PET-OMat-S (machine-learned potential) gives ordered NbAs0.25P0.75 (C2, No. 5) a bulk modulus of 178 GPa.
When PbSe (Fm-3m) is measured, the bulk modulus is 47.7 GPa (cubic, from elastic constants). DFT-PBEsol predicts that rock-salt PbSe has a bulk modulus of 51 GPa.
MACE-MPA-0 (machine-learned potential) gives BaNbSbO6 (P312, No. 149) a bulk modulus of 79 GPa.
DFT-PBEsol predicts that SrBiSbO6 (P312, No. 149) has a bulk modulus of 88 GPa.